First-principles data

We ran r2SCAN molecular dynamics on the recoil ejection of Ge from the surface of pristine (100)-oriented Si<sub>0.5</sub>Ge<sub>0.5</sub> surface with p(2×2)-ordered asymmetric dimers (kick along the outward normal to the Ge atom, which has 1 Ge-Ge and 2 Ge-Si bonds to the surface and lies 0.01 Å below the highest atom, 1.22 nm² cell at 0 K, one trajectory after a recoil of 7.778 eV) and found that its elevation of Ge relative to its starting height at an elapsed time of 13.09 fs is 0.58 Å, its elevation of Ge relative to its starting height at an elapsed time of 24.03 fs is 1.03 Å, its elevation of Ge relative to its starting height at an elapsed time of 39.16 fs is 1.56 Å, its elevation of Ge relative to its starting height at an elapsed time of 57.35 fs is 2.09 Å, its elevation of Ge relative to its starting height at an elapsed time of 74.98 fs is 2.52 Å and its elevation of Ge relative to its starting height at an elapsed time of 98.53 fs is 3.01 Å.
When the recoil ejection of Ge from the surface of bare (100) face of Ge with tilted dimers in p(2×2) periodicity (kick along the outward normal to the Ge atom, which has 4 Ge-Ge bonds to the surface and lies 1.62 Å below the highest atom, 1.28 nm² cell at 0 K, one trajectory after a recoil of 9.06 eV) is calculated with r2SCAN molecular dynamics, the elevation of Ge relative to its starting height at an elapsed time of 102.8 fs is 3.56 Å, the elevation of Ge relative to its starting height at an elapsed time of 125.41 fs is 4.05 Å, the elevation of Ge relative to its starting height at an elapsed time of 152.13 fs is 4.51 Å, the elevation of Ge relative to its starting height at an elapsed time of 189.4 fs is 5.02 Å and the elevation of Ge relative to its starting height at an elapsed time of 237.26 fs is 5.52 Å.